* Rb2CaMgSb2 [P-4m2], uniaxial strain ∥ [001]: +1%: GGA-PBEsol elastic strain energy 0.263 meV/atom, uniaxial stress (+ tensile, − compressive) 0.247 GPa
* anti-CdCl2-type Cs2O [R-3m], biaxial ε∥ = +3%, (0001) plane: r²SCAN+D3(BJ) (remark: doubtful: it relaxed to a cell whose proportions differ from the given one's by over 8%) elastic strain energy 4.217 meV/atom, mean in-plane stress σ∥ (positive = tensile) 0.666 GPa
* InAlPSb [P21/m], biaxial ε∥ = +2%, (001) plane: HSE (remark: doubtful) elastic strain energy 4.727 meV/atom
* Pd3Cu7 [C2/m], uniaxial strain ∥ [001]: +2.4%, transverse dimensions constant: MACE-MPA-0 (machine-learned potential) elastic strain energy 5.099 meV/atom, uniaxial stress (+ tensile, − compressive) 4.958 GPa
* CSe2 [P42/mnm], +0.75% shear deformation between [110] and [001]: r²SCAN+D3(BJ) elastic strain energy 0.027 meV/atom, stress in shear 0.027 GPa
* Ba2GaNbO6 [P4/mmm], uniaxial strain ∥ [100]: -2.4%: GGA-PBEsol elastic strain energy 6.492 meV/atom, uniaxial stress (+ tensile, − compressive) -6.833 GPa
* In2Ga2BAs5 [Cm], uniaxial strain ∥ [100]: -1%: r²SCAN elastic strain energy 0.983 meV/atom, uniaxial stress (+ tensile, − compressive) -1.350 GPa
* YAuO2 [P63/mmc], under biaxial strain of +1% in the (0001) plane, other dimensions fixed: CHGNet 0.3.0+D3(BJ) (machine-learned potential) elastic strain energy 1.640 meV/atom, mean in-plane stress σ∥ (positive = tensile) 1.644 GPa